Computed values

When V2CrTi (space group P4/mmm) is calculated with hybrid DFT (HSE06), the elastic constant C44 is -16.48 GPa. We ran PBEsol+DMFT on Co2B (dicobalt boride) (space group Pnma) and found that its calculated Eg is 0.00 eV. Measurements on Co2B (I4/mcm) find a band gap of 0 eV (a metal, no gap). When Fe4IrPdGe2 (space group P-4m2) is calculated with hybrid DFT (HSE06), the average DOS within approximately ±0.2 eV of the Fermi level is 0.318 states/eV per atom, the near-EF spin polarization is -9.50 % and the maximum spin magnetic moment on a single atom is 3.162 μB. We ran LAK on Zr3Ti3GaBi2 (space group P-62m) (+0.8% biaxial strain in the (0001) plane) and found that its average DOS within approximately ±0.2 eV of the Fermi level is 0.273 states/eV per atom. We ran DFT (r2SCAN) on Nb3CrAl2Si2 (space group P3m1) and found that its elastic constant C33 is 194.8 GPa, its elastic constant C44 is 131.6 GPa, its Poisson's ratio from the Hill-averaged bulk and shear moduli is 0.309, its longitudinal acoustic velocity (polycrystalline average) is 6.288 km s⁻¹, its aggregate shear-wave velocity VS is 3.303 km s⁻¹ and its Debye temperature derived from elastic moduli is 429.5 K. We ran DFT (LDA) on Sr2HfNiO6 (space group P4/mmm) (ordered P4/mmm structure with 33% unlike-atom pairs) and found that its average DOS within approximately ±0.4 eV of the Fermi level is 0.830 states/eV per atom, its near-EF spin polarization is -24.83 % and its maximum spin magnetic moment on a single atom is 0.357 μB. We ran DFT (LDA) on CrVO4-type PVO4 (spin spiral with a rotation angle of 90°) and found that its net spin moment is 0.00 Bohr magnetons per atom. We ran hybrid DFT (HSE06) on Si2C3 (space group C2/m) (uniaxial strain ∥ [100]: -1%) and found that its calculated Eg is 1.86 eV.